monoclinic NiWSe₄ in #13, -0.75% uniaxial deformation along [100]
functional: r²SCAN
density of states within about 0.4 eV of the Fermi energy: 0.627 states/eV per atom
energy relative to the unstrained structure: 0.267 meV per atom
uniaxial normal stress (compression negative): -0.613 GPa

rhombohedral La₃Pt₇Pd₂ in #166
functional: HSE
density of states within about 0.4 eV of the Fermi energy: 0.501 states/eV per atom

tetragonal Ca₅Pt₂Sn in #140
functional: r²SCAN
density of states within about 0.4 eV of the Fermi energy: 0.492 states/eV per atom
modulus of rigidity (Hill average): 20.78 GPa
Hill Young's modulus EH: 53.72 GPa
single-crystal elastic constant C11: 68.69 GPa
single-crystal elastic constant C12: 39.08 GPa
single-crystal elastic constant C13: 30.43 GPa

triclinic V₃Mn₂ReCo₃Pt₃ in #2, under biaxial strain of +1.5% in the (100) plane, other dimensions fixed
functional: r²SCAN
remark: doubtful
density of states within about 0.4 eV of the Fermi energy: 0.716 states/eV per atom
spin polarization near the Fermi level: -40.47 %
max. atomic spin moment ms: 3.655 μB
energy relative to the unstrained structure: 8.264 meV per atom
direction-averaged in-plane stress σip (positive for tension): 6.245 GPa

tetragonal In₅AlP₂As₄ in #99, -1% uniaxial deformation along [110]
functional: HSE
density of states within about 0.4 eV of the Fermi energy: 0.346 states/eV per atom

TaPt3Se8 in C2/m, at 8 GPa
functional: rVV10
density of states within about 0.4 eV of the Fermi energy: 0.370 states/eV per atom

tetragonal Ti₁₀Zn₈AlGa in #139
functional: SG4
density of states within about 0.4 eV of the Fermi energy: 0.956 states/eV per atom

WMo3O8 in Immm
functional: r²SCAN
density of states within about 0.4 eV of the Fermi energy: 0.290 states/eV per atom